Calculated properties

Calculations on the loss of one O atom from adsorbed HCO to the Co/Si-terminated CoSi2(110) surface, leaving CH* and O* with rev-vdW-DF2 (remark: this method missed its lab check) yield a transition-state energy relative to the adsorbed reactant of 0.43 eV. Calculations on F on O's site in amorphous In-Zn oxide (In:Zn = 1:1) (at an O site originally bonded to Zn at 1.96 Å, In at 2.02 Å, In at 2.14 Å) with r2SCAN meta-GGA (remark: a learned potential made the glass; not checked against measurements; one site in one model) yield an O vacancy filling energy relative to ½F2 (q = 0 empty, q = +1 filled, E_F at the CBM, negative if exothermic) of -4.77 eV and an O vacancy filling energy relative to ½F2 (q = +2 empty, q = +1 filled, E_F at the CBM, negative if exothermic) of -4.34 eV. With ωB97M-V/C-PCM//B3LYP-D4, we obtain for H3PO4-induced Si–Si bond scission in the silicon model cluster SiH(SiH3)(OH)–SiH3 in the aqueous phase (microsolvated by 3 additional H2O, c(etchant) = 1 mol/L, direct path without an adduct) (remark: this method missed its lab check; the change with temperature is unreliable) a log10 of the Eyring rate constant per bond (s⁻¹) at 80 °C and 1 M etchant of -5.6 and a log10 of the Eyring rate constant per bond (s⁻¹) at 160 °C and 1 M etchant of -4.1. With r2SCAN+rVV10, we obtain for the etch step (*N)2(*NCl)GaCl → the surface without it + GaCl(g) (GaCl leaving; once the site has reacted with 1 Cl2) on bare GaN(10-10) (0.99 nm² cell) (remark: not checked against measurements; the product is barely a minimum) a desorption energy E_des of the volatile product of 3.10 eV. With r2SCAN+rVV10 on rev-vdW-DF2 geometries, we obtain for an ordered monolayer of the alkyne C20H38 (R-C≡CH → RCC* + ½ H2, R = octadecyl) on bare Ru(0001) (3.97 molecules per nm², 1 per cell) (remark: this kind of calculation missed its lab check; such changes were mostly too negative) a coating-induced work function change of -1.29 eV. Calculations on Ge–H oxidation in GeH2(SiH3)–H (SiGe cluster model) by H2O2(aq) (microsolvated by 3 additional waters, 1 mol/L etchant, concerted oxidation) with LC-ωPBE-D3(BJ)/SMD//B3LYP-D4 (remark: this method missed its lab check; B3LYP-D4 and ωB97M-V disagree, so the saddle may be misplaced; ωB97M-V's barriers for Ge and SiGe are far above those from measured etch rates) yield an overall free-energy barrier ΔG‡ (25 °C, largest climb from the reactants or any earlier minimum) of 191.9 kJ mol⁻¹ and a log10 of the Eyring rate constant per bond (s⁻¹) at 25 °C and 1 M etchant of -20.8. Calculations on nitrogen incorporated in place of oxygen in an amorphous oxide of In, Ga and Zn in the atomic ratio 2:3:1 (nearest neighbors of the original O atom: Ga (1.91 Å), Zn (1.95 Å), Zn (1.98 Å), In (2.20 Å), E_F = E_C, vs. ½N2 and ½O2) with HSE06 (relaxed in HSE06) (remark: a learned potential made the glass; not checked against measurements, and a related check on crystals missed; one site in one model) yield a formation energy in charge state 0 of 4.76 eV and a formation energy in charge state -1 of 3.28 eV. Calculations on La_i in monoclinic ZrO2 (lowest-energy structure on the migration pathway) with DFT (PBEsol) (remark: a rival form or path lies close; not checked against measurements) yield a min eig(P_ij), elastic dipole tensor, q = +3, E_F − E_VBM = 0 (positive for expansion) of 26.6 eV, a median eigenvalue of P_ij for q = +3 and E_F = E_v (positive = lattice expansion) of 30.9 eV and a maximum principal elastic dipole, charge +3, E_F − E_VBM = 0 (positive for expansion) of 45.9 eV. Calculations on the reaction CHNH2* → CHNH* + H* on Mo(321) with RPBE//rev-vdW-DF2 (remark: not checked against measurements) yield a reaction energy at infinite separation of the adsorbed species of -0.89 eV. Calculations on an O atom (neighbours Ga at 1.84 Å (which has 4 O), Ga at 1.88 Å (4 O), Zn at 1.98 Å (4 O); 3.63 Å from the defect) at an O vacancy (charge 0; the missing O was bonded to 2 Ga and 1 Zn; nearest metals Ga at 1.3 Å, Ga at 1.3 Å, Zn at 3.0 Å, Zn at 3.0 Å and Zn at 3.5 Å) in amorphous indium gallium zinc oxide with an atomic ratio of In:Ga:Zn = 1:3:6 (1 eV smearing, energy calibration from the experimental ZnO peak position) with r2SCAN with half a core hole (remark: not checked against measurements; a learned potential made the glass; includes a lasting rearrangement of the glass) yield an O K-edge absorption cross section at the 1st of 2 peaks of 1.41 Mb and an O K-edge XAS peak cross-section (peak 2 of 2) of 0.53 Mb. Calculations on the gas-phase dissociative electron attachment e⁻ + SeMe2 → SeMe⁻ + CH3 with CCSD(T)//ωB97X-D3(BJ) (remark: not checked against measurements) yield an E_th (thermochemical, 0 K) of 0.89 eV. With transition-state theory on HSE06-D3(BJ)//r2SCAN+rVV10, we obtain for the reaction O-H* + HfCp2Me2 → O-Hf(C5H5)2Me* + CH4 (HfCp2Me2 = bis(cyclopentadienyl)dimethylhafnium) at a full inhibitor layer of acetic acid (bound by AcOH + OH* → C2H3O2* + H2O; 6.7 per nm²), less one molecule per cell, on amorphous HfO2 surface with an OH density of 6.7 nm⁻² (1.19 nm² surface unit cell, gas-phase pressure of 10 Pa) (remark: not checked against measurements; a surface atom is drawn up, over an unknown barrier; an unconfirmed saddle; one patch of a glass that a learned potential made; with estimated vibrations) an Arrhenius activation energy referenced to the adsorbed state at 250 °C of 1.49 eV, a decadic logarithm of the rate coefficient in s⁻¹ for reaction out of the adsorbed state at 250 °C of -2.8, a lg(k_rev/s⁻¹), T = 250 °C of -11.0 and a log10 of the reactive sticking probability at 250 °C of -14.3.